DFT results

PBE0@PBE predicts that Li₄O₄Zr [Cmcm, #63] has a calculated smallest direct gap of 7.134 eV. DFT (PBEsol) gives InAl2As3 [C222] (+1.6% uniaxial strain along [010]) a calculated smallest direct gap of 0.983 eV. DFT (PBEsol) predicts that rock-salt BaTe [Fm-3m] (-3% uniaxial strain along [111]) has a calculated smallest direct gap of 1.704 eV. DFT (PBE) predicts that B₂CaLi₄O₆ [Pnnm, #58] ((100)-plane biaxial strain: -1.5%) has a calculated smallest direct gap of 4.884 eV. PBEsol+D3(BJ) predicts that ordered SnS₁.₅Se₀.₅ [P3m1, #156] ((0001)-plane biaxial strain: +1%) has a calculated smallest direct gap of 0.917 eV. PBE+D3(BJ) predicts that cubic K2SnCl6 [Fm-3m] (+2.25% biaxial strain in the (001) plane) has a calculated smallest direct gap of 2.433 eV. optB86b-vdW predicts that HfPtS₄ [P2/m, #10] ((100)-plane biaxial strain: +3%) has a calculated smallest direct gap of 0.909 eV. Measurements on unstrained Si3N4 (γ, spinel, Fd-3m) find a band gap of 5.05 eV (direct). GFN1-xTB (tight binding) predicts that beta-Si3N4 [P63/m] (+2% biaxial strain in the (0001) plane) has a calculated smallest direct gap of 4.726 eV. HSE06 hybrid DFT predicts that a two-dimensional crystal of ordered W₀.₅Mo₀.₅O₃ (+1.5% uniaxial strain along the shortest lattice vector, other dimensions fixed) has a calculated smallest direct gap of 3.444 eV. revPBE predicts that AgK₂S₄Ta [Fddd, #70] has a calculated smallest direct gap of 2.578 eV. HSE06@PBE gives calcite-type BInO₃ ((101̄0)-plane biaxial strain: -3%) a calculated smallest direct gap of 5.366 eV. HSEsol predicts that AgBeN [P21/c] has a calculated smallest direct gap of 2.232 eV.